DFT results

1. tetragonal Cd1 Cs1 O4 Ti1 Tl1 (I-4, #82): PBEsol (remark: doubtful: the cell and its end members may not have kept one structure) energy of mixing from Cs2CdTiO4 and Tl2CdTiO4 in the I-4 structure -3.547 meV/atom
2. tetragonal Cd2 Cs1 O8 Ti2 Tl3 (P-4, #81): r2SCAN (remark: doubtful: the cell and its end members may not have kept one structure) energy of mixing from Cs2CdTiO4 and Tl2CdTiO4 in the I-4 structure 1.364 meV/atom